Calculated properties

Tl2AcAuTe3 in R3m by r²SCAN+rVV10 -> E_f -0.83 eV atom⁻¹
NbK₂OBr₅ in P2, spin polarization neglected by r²SCAN+rVV10 -> E_f -1.71 eV atom⁻¹
Rb2MoSe4 in Pnma by r²SCAN+rVV10 -> E_f -0.97 eV atom⁻¹
ThBi2Te in Cmcm by vdW-DF-cx -> E_f -0.68 eV atom⁻¹